First-principles data

formula, system, method, remark, adsorption energy difference from the bare surface (positive if weaker) [eV]
Ir(MeCp)(chd) adsorbed on Ir(111) precovered with 5.6 NH per nm², "1.61 nm² cell, chd: 1,3-cyclohexadiene", r2SCAN+rVV10//rev-vdW-DF2, the same calculation in rev-vdW-DF2 missed its lab check on clean surfaces; the layer has a lower arrangement that the search missed; the search may have missed a lower arrangement of the layer; it binds differently on the clean surface, 0.36